First-principles data

Crystal  Space group  System  Method  Remark  Highest phonon wavenumber at q = 0 (without LO–TO splitting) [cm⁻¹]
WNi2  Immm  on the lattice of WPt2  SevenNet-0 (machine-learned potential)  without LO-TO splitting  132
Cd1 Hg1 Se3 Zn1  Cc  -2% uniaxial strain along [010]  r2SCAN  without LO-TO splitting  211
Al2 Pd1 Pt1  Fm3̄m  -  PBEsol  without LO-TO splitting  294
Ba1 Fe2 Se4  I4/m  -  r2SCAN  not the ground state; without LO-TO splitting  308
S1 Se2 Y2  R3̄m  -  PET-OMAD-S+D3(BJ) (machine-learned potential)  without LO-TO splitting  285
Hg4 S1 Se2 Te1  C2/m  on the lattice of Sn4SSe2Te  PET-OMAD-S (machine-learned potential)  without LO-TO splitting  168
Al1 B1 Ti2 Zr1  P4/mmm  -  PET-MAD-S 1.6 (machine-learned potential)  without LO-TO splitting  628
TaNbO2Br4I2  Cm  +1.6% uniaxial strain along [001]  r²SCAN+D3(BJ)  without LO-TO splitting  413
Al3 As1 In1 P3  Pmm2  -  PBEsol  without LO-TO splitting  438
Ni2 Ta1  Cmmm  -  HSE06  without LO-TO splitting  224
In2MnZnF6  Fm-3m  -1% biaxial strain in the (110) plane  PBEsol  without LO-TO splitting  462
BeAgAuGeS4  I-4  -  HSE06  without LO-TO splitting  555
Ba2 Cl1 N2  C2/c  -  r2SCAN  without LO-TO splitting  1294
In2 O1 Ti6  P4/mmm  -  MACE-MPA-0 (machine-learned potential)  without LO-TO splitting  408
Ag1 Cd1 Cu1 S3 Se1 Sn1  P1  -1.5% biaxial strain in the (010) plane  PBEsol  without LO-TO splitting  316
Ga1 In6 Lu1 N8  P3m1  -  PBEsol  without LO-TO splitting  645